formula	system	functional	result
aqueous [VF2(H2O)4]⁺	octahedral, triplet	B3LYP-D4/C-PCM with 12 explicit outer waters	mean V–F bond distance 1.888 angstrom; mean bond length ⟨V–O_w⟩ 2.062 angstrom; no. of H-bonds donated to outer H₂O 8; no. of H-bonds accepted from outer H₂O 3
[VF4(H2O)2]⁻ anion in water	triplet state, octahedral geometry	B3LYP-D4/C-PCM with 12 explicit outer waters	mean V–F bond distance 1.932 angstrom; mean bond length ⟨V–O_w⟩ 2.091 angstrom; no. of H-bonds donated to outer H₂O 4; no. of H-bonds accepted from outer H₂O 6
[VOF2(OH)(H2O)]⁻ anion in water	trigonal bipyramidal, doublet	B3LYP-D4/C-PCM with 12 explicit outer waters	mean V–F bond distance 1.890 angstrom; average vanadium–oxo bond length 1.631 angstrom; average V–O distance to the hydroxo ligands 1.882 angstrom; mean bond length ⟨V–O_w⟩ 2.066 angstrom; no. of H-bonds donated to outer H₂O 3; no. of H-bonds accepted from outer H₂O 7
[VF3(H2O)3]+ in aqueous media	geometry: octahedral, multiplicity: 2	B3LYP-D4/C-PCM with 12 explicit outer waters	mean V–F bond distance 1.810 angstrom; mean bond length ⟨V–O_w⟩ 1.983 angstrom; no. of H-bonds donated to outer H₂O 6; no. of H-bonds accepted from outer H₂O 2
aqueous [VF3(H2O)3]	octahedral, triplet	B3LYP-D4/C-PCM with 12 explicit outer waters	mean V–F bond distance 1.916 angstrom; mean bond length ⟨V–O_w⟩ 2.080 angstrom; no. of H-bonds donated to outer H₂O 6; no. of H-bonds accepted from outer H₂O 6
[VO2F3]²⁻ dissolved in water	five-coordinate TBP, S = 0	B3LYP-D4/C-PCM with 12 explicit outer waters	mean V–F bond distance 1.913 angstrom; average vanadium–oxo bond length 1.627 angstrom; no. of H-bonds donated to outer H₂O 0.00; no. of H-bonds accepted from outer H₂O 8
aqueous [VOF2(H2O)3]⁺	octahedral, singlet	B3LYP-D4/C-PCM with 12 explicit outer waters	mean V–F bond distance 1.788 angstrom; average vanadium–oxo bond length 1.565 angstrom; mean bond length ⟨V–O_w⟩ 2.093 angstrom; no. of H-bonds donated to outer H₂O 6; no. of H-bonds accepted from outer H₂O 1